Calculated properties

compound  system  method  In-Sb Wiberg bond order (bond to the leaving group)  intrinsic atomic orbital charge on the central In [e]  intrinsic atomic orbital charge on the leaving Sb [e]
the intermediate in the aqueous cleavage of the In-Sb bond of In(OH)2(H2O)-SbH2 (a cluster model of InSb) by water  3 further explicit waters, in pure water, hydrolysis; at this point: with the bond broken and no new group other than water on the metal  ωB97M-V/SMD//B3LYP-D4  0.04  1.59  -0.48